Compound & System & Theory & Electron affinity χ [eV] \\
\hline
Zn2Ge3O8 & (100) slab, thickness t ≈ 10 Å (ordered-cell indices), Cd substitution at the outermost Zn sites & vdW-DF3-opt2 & 3.54 \\